| Crystal | Symmetry | Functional | Result |
|---|---|---|---|
| YFe$_{2}$GeSi | I4mm, tetragonal | hybrid DFT (HSE06) | total magnetic moment per atom 0.51 μB/atom |
| Ag$_{2}$ZnIn | I$\bar{4}$m2, tetragonal | DFT (r2SCAN) | a-axis length 4.163 angstrom; lattice parameter c 8.217 angstrom; ρ 9.232 g cm⁻³; average nearest-neighbor distance ⟨d$_{NN}$⟩ 2.925 angstrom |